We ran r2SCAN on Li2RuO3 (C2/c) and found that its V/N is 8.8 Å^3/atom. When KPt4Ge2 (R-3m) (non-spin-polarized) is calculated with r2SCAN, the V/N is 20.1 Å^3/atom. We ran r2SCAN on CsFe2O4 (P-62c) and found that its V/N is 18.2 Å^3/atom. When Na3OsO4 (Cmmm) is calculated with r2SCAN, the V/N is 11.5 Å^3/atom. When CsSbAs2O6 (P-3m1) is calculated with r²SCAN+rVV10, the V/N is 20.1 Å^3/atom. We ran r²SCAN+rVV10 on KSr(OH)Se·4H2O (P4mm) and found that its V/N is 10.3 Å^3/atom. We ran HSE06 on Sc2(BO3)F3 (P321) and found that its V/N is 11.3 Å^3/atom. When Mg2ScO2(BO3) (P2/m) is calculated with PBE, the V/N is 10.3 Å^3/atom. We ran r²SCAN+U on CeYSc2O6 (P21/m) and found that its V/N is 12.7 Å^3/atom. When KC9 (R-3m) is calculated with r²SCAN+rVV10, the V/N is 12.4 Å^3/atom. We ran r²SCAN+rVV10 on Li2CdSiS4 (Pmn21) and found that its V/N is 20.3 Å^3/atom. When Eu2PF2 (P-3m1) is calculated with PBE, the V/N is 20.1 Å^3/atom.